Simulation summary

monoclinic C2H8MnN2O4Te2 in P21/c, under 8 GPa pressure by HLE16 => calculated band gap Eg 1.8 eV